Computed values

DFT-r2SCAN run on GaN in the P63mc structure containing 9.2×10²⁰ beryllium impurities per cubic centimeter on 2.08% of the gallium lattice positions, periodic neutral impurities, r2SCAN lattice of the undoped host, spin-orbit coupling neglected (remark: not checked against measurements) finished: E_VBM − EF of the pure host at equal hole concentration with a homogeneous compensating background charge = 0.133 eV
r2SCAN+rVV10 run on substrate-free film of 12 cation layers cut parallel to (11-20) from a wurtzite-type AlN crystal (P63mc), uncovered surfaces (remark: not checked against measurements) finished: effective coordination number in cation layer 1 from the surface, averaged over both faces = 3.0, effective coordination number in cation layer 2 from the surface, averaged over both faces = 4.0, effective coordination number in cation layer 3 from the surface, averaged over both faces = 4.0, effective coordination number in cation layer 4 from the surface, averaged over both faces = 4.0, effective coordination number in cation layer 5 from the surface, averaged over both faces = 4.0, effective coordination number in cation layer 6 from the surface, averaged over both faces = 4.0
DFT-PBEsol run on pseudomorphic Zn overlayer on Al(110) (remark: the same calculation in r2SCAN+rVV10 missed its lab check on wetting; two layers have merged into one denser, buckled layer) finished: film growth energy per atom for monolayer 3, referenced to the relaxed bulk metal = -0.09 eV
HSE06 on r2SCAN geometries run on amorphous InGaZnO4, In atom (bonded to 5 O and 1 H; to 5 O without the defect; 1.79 Å from the defect) at interstitial H (charge -1; as H on metal; nearest metals In at 1.8 Å, In at 1.8 Å, Ga at 2.7 Å, Ga at 3.1 Å and In at 3.2 Å) (remark: such values missed their lab check, which had only other elements; a learned potential made the glass; usually not the lowest form at this charge) finished: ¹¹⁵In nuclear quadrupole coupling constant (C_Q) = -253 MHz
transition-state theory on r2SCAN+rVV10 run on SiO2(101) surface in the α-cristobalite phase with a silanol number of 4.9 OH/nm² (single silanols), etch step (*NH)(*O)2SiF + HF(g) → (*NH)(*O)SiF2 + *OH (HF breaking the Si-O back bond; NH in place of one of the site's O neighbours), 1.63 nm² supercell (remark: this method missed its lab check on barriers) finished: log10 of the reaction rate per free site in s⁻¹ from the gas phase at 1 Torr and 250 °C = -5.6, log10 of the reaction rate per free site in s⁻¹ from the gas phase at 1 Torr and 600 °C = -2.4, log10 k (k in s⁻¹, reaction from the adsorbed state, 25 °C) = -12.3, log10 k (k in s⁻¹, reaction from the adsorbed state, 250 °C) = -1.9, log10 k (k in s⁻¹, reaction from the adsorbed state, 600 °C) = 3.7
RPBE//rev-vdW-DF2 run on reaction Ru(chd)* → Ru* + chd* on Ru(0001), chd: 1,3-cyclohexadiene finished: forward barrier Ea,fwd, referenced to the adsorbed reactant = 1.25 eV
optB88-vdW on rev-vdW-DF2 geometries run on pristine Au(111), ordered monolayer of the thiol C18H38S (R-SH → RS* + ½ H2, R = octadecyl), areal density 5.49 nm⁻², 2-molecule supercell (remark: not checked against measurements; noisy by about 0.05 eV; without the herringbone reconstruction) finished: work function of the surface without the monolayer = 5.49 eV
PBE0-D3(BJ) run on gaseous SbCl2(OtBu) finished: d(Sb-Cl), centre to ligand = 2.359 angstrom, d(Sb-O), centre to ligand = 1.913 angstrom, intrinsic atomic orbital charge on the central Sb = 1.21 e, q_Bader(Sb), central atom = 1.73 e
DFT (LDA) run on polar orthorhombic (Pca21) Hf0.5Zr0.5O2 with La on 6.25% of the cation sites and F on 3.12% of the anion sites, all stresses relaxed to zero, one SQS model Hf15Zr15La2O62F2, homogeneous (not domain-wall) switching with polar and spacer layers swapped (remark: not checked against measurements) finished: energy difference between the reversed and initial states at fixed dopant positions = 33.0 meV per formula unit, ½ΔP on switching, c-axis component = 51.5 μC cm⁻²
HSE06 on r2SCAN geometries run on amorphous 2:1:3 indium-gallium-zinc oxide, O atom (bonded to 2 In and 1 Zn; 2.36 Å from the defect) at interstitial H (charge +1; as a hydroxyl; nearest metals In at 2.3 Å, Zn at 2.5 Å, In at 2.6 Å, Zn at 3.0 Å and In at 3.1 Å) (remark: such values missed their lab check; a learned potential made the glass) finished: electric quadrupole coupling constant C_Q of the O-17 nucleus = 4.87 MHz
DFT-HSE06 run on cubic AsB, substitutional Sn on the As site (Sn_As) (remark: a further charge may be stable; not checked against measurements) finished: highest stable charge state = 0.00 e, q_min (lowest stable charge state) = -1 e
r2SCAN+rVV10 run on bare Mo(110) surface, reaction [C6H5N]H* + Hf(NMe2)4 → [C6H5N]Hf(NMe2)3* + HNMe2 (Hf(NMe2)4 = tetrakis(dimethylamido)hafnium) at a full inhibitor layer of aniline (bound by aniline → C6H6N* + ½ H2; 2.6 per nm²), 1.54 nm² surface unit cell finished: Bader partial charge on the reacting H atom in the transition-state structure = 0.44 e, Bader partial charge on the reacting Hf atom in the transition-state structure = 2.46 e
r2SCAN+rVV10 run on wurtzite AlN with Ga on 4.17% of the cation sites and Lu on 4.17% of the cation sites, stress-free, one quasi-random Al44Ga2Lu2N48 cell (remark: not checked against measurements) finished: a lattice parameter = 3.132 angstrom, c-axis length = 5.005 angstrom
r2SCAN+rVV10 run on amorphous Si3N4 with 4.3×10¹⁴ cm⁻² NH2 and 4.3×10¹⁴ cm⁻² NH, inhibitor layer of 1-octanethiol (bound by OctSH + NH2* → C8H17S* + NH3), 1.16 nm² surface unit cell, packing density 0.9 molecules/nm² (remark: one patch of a glass that a learned potential made; the slab has a lower form; this layer may not form) finished: highest occupied Kohn-Sham eigenvalue of the slab, measured from the vacuum level = -4.80 eV, slab CBM vs. vacuum = -0.85 eV
r2SCAN+rVV10 run on clean Si0.75Ge0.25(001)-2×1, band of the antisymmetric deformation of GeH3 bonded to Si (2 modes per cell) at the reacting site after the step GeH4(g) → GeH3* + H* (at the two atoms of one dimer (bare Si and bare Si)), 2.4 nm² cell (remark: the product may have lower forms) finished: intensity-weighted mean harmonic frequency = 875 1/cm, harmonic wavenumber with deuterium substituted for hydrogen = 622 1/cm
detailed balance with unit sticking on r2SCAN+rVV10//rev-vdW-DF2 run on SiBr2 adsorbed on the Si-terminated TiSi(210) surface (b < c < a) (remark: the same calculation in rev-vdW-DF2 missed its lab check on binding energies) finished: common logarithm of the desorption rate coefficient k_des in s⁻¹ at 200 °C = -12.3, common logarithm of the desorption rate coefficient k_des in s⁻¹ at 300 °C = -7.3, common logarithm of the desorption rate coefficient k_des in s⁻¹ at 400 °C = -3.7
dielectric-dependent r2SCAN hybrid on r2SCAN geometries run on cubic Si (Fd-3m), Shockley partial of 90° character, Burgers vector 1/6⟨112⟩, line along ⟨110⟩, glide plane (111), core structure: glide set, with the single-period reconstruction, dipole array with cores 19 Å apart (remark: not checked against measurements) finished: E_core + Eel + ESF per unit length of dislocation = 0.613 eV/Å
transition-state theory on PBEsol with r2SCAN+rVV10's prefactor run on Ni monomer on Al(111) (remark: the same calculation in r2SCAN+rVV10 missed its lab check on barriers) finished: surface-diffusion hop rate per path, lowest-barrier direction, 25 °C = 6.2e+10 s⁻¹, surface-diffusion hop rate per path, lowest-barrier direction, 100 °C = 1.3e+11 s⁻¹
LC-ωPBE-D3(BJ)/SMD//B3LYP-D4 run on Si-N bond breaking by H2O, with assistance from H3PO4, in the water-solvated Si(OH)3-NHCH3 cluster model of SiCN, 3 added explicit waters, c(etchant) = 1 mol/L, along the associative path (remark: this method missed its lab check; ωB97M-V's Si-N barriers are far below those from measured etch rates) finished: Gibbs free energy barrier at 25 °C (largest rise from the reactants or any preceding minimum, including off-path minima) = 44.9 kJ/mol, common logarithm of the transition-state theory (TST) rate per bond per second in 1 molar etchant at 25 °C = 4.9
DFT (LDA) run on w-GaN:La with La at 16.7% of cation sites, (0001)-oriented film at -3% epitaxial strain, biaxial, one Ga40La8N48 special quasirandom structure, uniform switching through the hexagonal layered (h-BN-type) phase (remark: not checked against measurements) finished: ferroelectric switching barrier = 467.0 meV per formula unit, energy difference between the reversed and initial states at fixed dopant positions = 11.6 meV per formula unit, ½ΔP on switching, c-axis component = 136.3 μC cm⁻²
r2SCAN-D4//ωB97X-D3(BJ) run on dissociative ionization of gaseous GaH(OH) by electron impact to give GaH + OH⁺ + 2 e⁻ (remark: not checked against measurements) finished: reaction threshold energy from thermochemistry at 0 K = 16.09 eV
r2SCAN molecular dynamics run on monolayer of MoS2, with one top S in 16 missing, recoil ejection of S from the surface, single recoil event of 6.603 eV, outermost S knocked outward at 0° to the surface normal, 3 S-Mo bonds to the substrate, 1.40 nm² supercell at 0 K finished: restoring force on the sulfur atom at t = 8.73 fs = 4.19 eV/Å, restoring force on the sulfur atom at t = 19.5 fs = 3.97 eV/Å, restoring force on the sulfur atom at t = 34.84 fs = 3.01 eV/Å, restoring force on the sulfur atom at t = 54.41 fs = 0.60 eV/Å, restoring force on the sulfur atom at t = 84.14 fs = 0.29 eV/Å
CCSD(T)//ωB97X-D3(BJ) run on gas-phase dissociation dioxane → C4H7O2 (SMILES [CH]1COCCO1) + H, parent molecule: 1,4-dioxane (remark: not checked against measurements) finished: ΔE_diss(0 K) = 4.12 eV
r2SCAN+rVV10 with HSE06 band edges run on alpha-As2Se3, substitutional Sn on the Se site (Sn_Se), Wyckoff site 4e with 2 As neighbors at an average distance of 2.41 Å, chemical potentials set to those of the pure elements (remark: not checked against measurements) finished: midgap formation energy = 1.21 eV, energetically most favorable charge state, Fermi level halfway between VBM and CBM = 0.00 e